Simulation summary

| Formula | Case | Theory | Remark | Result |
|---|---|---|---|---|
| surface decomposition of Al(C₂H₅)₂F* to Al(C₂H₅)₂* + F* on the Al termination of Ni₂Al₃(10-11) | - | optB88-vdW//rev-vdW-DF2 | this method puts whole depositions too far uphill | energy change of the surface reaction, each species adsorbed on its own 0.17 eV |
| Si(100)-(2×1), with one F on each dimer atom | etch step F(g) → F (on the site's own Sn), with none of the surface's bonds parted (the first reaction of F• near the Sn-Si back bond of (*Si)2SnF2; once the site has reacted with 1 F2; Sn in place of the reacting Si atom), 1.18 nm² cell | r²SCAN+rVV10 | not checked against measurements; its electronic state is in doubt | E(product) − E(separated reactants) -3.25 eV |
| the reaction CH3OH* → CH3* + OH* on Ru(0001) precovered with 11.8 F per nm² | 1.02 nm² cell | rev-vdW-DF2 | not checked against measurements | energy change of the surface reaction, each species adsorbed on its own 1.09 eV |
| SiH₃CH₃* → CH₃* + SiH₃* on PF₃-precovered (2.6 nm⁻²) Ni/Si-terminated NiSi(111) | 1.16 nm² cell | optB88-vdW//rev-vdW-DF2 | not checked against measurements | energy change of the surface reaction, each species adsorbed on its own -1.28 eV |
| the reaction HF* → F* + H* on Al/Cu-terminated θ-CuAl2(101) | - | rev-vdW-DF2 | not checked against measurements | energy change of the surface reaction, each species adsorbed on its own -1.54 eV |
| the reaction HfHCpN* → HfCpN* + H* on Hf/N-terminated HfN(100) | - | rev-vdW-DF2 | this method puts whole depositions too far uphill | energy change of the surface reaction, each species adsorbed on its own 0.89 eV |
| bond cleavage in BH₃* to yield BH₂* and H* on Rh(211) with an acetylacetonate adlayer of 1.7 ligands nm⁻² | 1.78 nm² cell, acac: acetylacetonate | r²SCAN+rVV10//rev-vdW-DF2 | not checked against measurements; an adsorbed state may be short-lived; the slab's lower magnetic state isn't used | energy change of the surface reaction, each species adsorbed on its own -0.45 eV |
| H₂* → 2 H* on (CH₃)₃CN-precovered Mo(321) (3.0 (CH₃)₃CN/nm²) | 1.67 nm² cell | rev-vdW-DF2 | not checked against measurements; the layer rearranges into a higher form than its reference, and a lower one may exist; an adsorbed state may be short-lived; it may split as it lands; the layer has a lower arrangement that the search missed; the search may have missed a lower arrangement of the layer | energy change of the surface reaction, each species adsorbed on its own -1.51 eV |
| the reaction Zr(CH3)2(Cp)* → Zr(CH3)(Cp)* + CH3* on Al-terminated D023-ZrAl3(110) | - | r²SCAN+rVV10//rev-vdW-DF2 | this method puts whole depositions too far uphill | energy change of the surface reaction, each species adsorbed on its own -0.36 eV |
| β-phase Si₃N₄ (0001) surface functionalized with NH₂ at 6.0 groups/nm² and NH at 6.0 groups/nm² | etch step (*N)2(*NH)Si(CH3) + HCl(g) → (*N)2(*NH)SiCl + CH4(g) (HCl replacing CH3), 1.50 nm² cell | HSE06-D3(BJ)//r²SCAN+rVV10 with a ωB97M-V cluster correction | not checked against measurements | reaction energy from separated reactants to separated products -1.27 eV; reaction energy before product desorption (relative to isolated reactants) -1.41 eV; desorption energy of the gas-phase product 0.14 eV |
| amorphous-phase Si₄O₅N₂ | reaction Si-N + HBr → Si-Br + H-N of one molecule with one Si-N bond, at one 1.73 Å bond picked as typical, with the attacked Si bonded to 3 O and 1 N, and the leaving N to 3 Si at angles of 111° and 117° to the bond | r²SCAN on r²SCAN+rVV10 geometries | the same calculation in r2SCAN+rVV10 missed its lab check on reaction energies; a learned potential made the glass; the attacked bond doesn't fully break | ΔE_r with respect to the isolated gas molecule and the empty glass host (exothermic if < 0) 2.19 eV |
| amorphous-phase HfAl₂O₅ | reaction Al-O + H2 → Al-H + H-O of one molecule with one Al-O bond, at one 1.79 Å bond picked as typical, with the attacked Al bonded to 4 O, and the leaving O to 1 Al and 2 Hf at angles of 120° and 128° to the bond | rev-vdW-DF2 on r²SCAN+rVV10 geometries | the same calculation in r2SCAN+rVV10 missed its lab check on reaction energies; a learned potential made the glass; other bonds change too; the search is unsure in glasses with a metal; the attacked bond doesn't fully break | ΔE_r with respect to the isolated gas molecule and the empty glass host (exothermic if < 0) 2.05 eV |
| reaction Hf(cyclo[CCHCHCHCH])CpCl2* → HfCpCl2* + cyclo[CCHCHCHCH]* on Si-terminated HfSi(210) (axes b < c < a) | - | rev-vdW-DF2 | this method puts whole depositions too far uphill; an adsorbate's ring lies on the surface, and has nearly left its metal | energy change of the surface reaction, each species adsorbed on its own -0.79 eV |
| surface reaction C2(ad) → 2 C(ad) on the (Al,Ru)-terminated RuAl(110) slab | - | optB88-vdW//rev-vdW-DF2 | not checked against measurements | energy change of the surface reaction, each species adsorbed on its own -0.63 eV |
| amorphous Ga2O3 | reaction Ga-O + HF → Ga-F + H-O of one molecule with one Ga-O bond, at one 1.9 Å bond picked as typical, with the attacked Ga bonded to 4 O, and the leaving O to 3 Ga at angles of 101° and 137° to the bond | r²SCAN+rVV10 | this method missed its lab check on reaction energies; a learned potential made the glass; other bonds change too; the search is unsure in glasses with a metal; the molecule falls apart with no barrier; includes a lasting rearrangement of the glass | ΔE_r with respect to the isolated gas molecule and the empty glass host (exothermic if < 0) -0.33 eV |
| Pt(CH₃)(CO)₂* → Pt(CO)₂* + CH₃* on Pt(111) | - | RPBE//rev-vdW-DF2 | this method puts whole depositions too far uphill; a ligand is bound by another atom than usual | energy change of the surface reaction, each species adsorbed on its own -0.39 eV |